Nb2V3P2 (C2/m) by r2SCAN => real part of the dielectric function at 633 nm -0.17, imaginary part of the dielectric function at 633 nm 25
YPdPtAu (Pmmm) by r2SCAN => real part of the dielectric function at 633 nm 3.1, imaginary part of the dielectric function at 633 nm 30
NbRh3In2 (P4/mmm) by r2SCAN => real part of the dielectric function at 633 nm -1.5, imaginary part of the dielectric function at 633 nm 24
Ta4Nb3Ru (P4/mmm) by r2SCAN => real part of the dielectric function at 633 nm -7.1, imaginary part of the dielectric function at 633 nm 21
YFe2GeSi (I4mm) by r2SCAN => real part of the dielectric function at 633 nm -0.12, imaginary part of the dielectric function at 633 nm 17
B2 YCd by r2SCAN => real part of the dielectric function at 633 nm 1.4, imaginary part of the dielectric function at 633 nm 16
Ag5F6 (C2/m) by r2SCAN => real part of the dielectric function at 633 nm 2.0, imaginary part of the dielectric function at 633 nm 0.41
SrZnSn (P6_3/mmc) by r2SCAN => real part of the dielectric function at 633 nm 3.3, imaginary part of the dielectric function at 633 nm 30
Ag6AuZn2 (C2/m) by r2SCAN => real part of the dielectric function at 633 nm -19, imaginary part of the dielectric function at 633 nm 5.6
Mg4TiZn5 (P4/mmm) by r2SCAN => real part of the dielectric function at 633 nm -16, imaginary part of the dielectric function at 633 nm 31
YPdSi (Pmmn) by r2SCAN => real part of the dielectric function at 633 nm 4.9, imaginary part of the dielectric function at 633 nm 15
Y6SiTe5 (C2/m) by r2SCAN+rVV10 => real part of the dielectric function at 633 nm 4.5, imaginary part of the dielectric function at 633 nm 4.5
Pt2TiAl (I4/mmm) by r2SCAN => real part of the dielectric function at 633 nm 5.3, imaginary part of the dielectric function at 633 nm 18
CuAu8Si2 (Immm) by r2SCAN => real part of the dielectric function at 633 nm -14, imaginary part of the dielectric function at 633 nm 20
FeCu3 (P-6m2) by r2SCAN => real part of the dielectric function at 633 nm -8.3, imaginary part of the dielectric function at 633 nm 16
Mg3PtZn (Pmmn) by r2SCAN => real part of the dielectric function at 633 nm -18, imaginary part of the dielectric function at 633 nm 14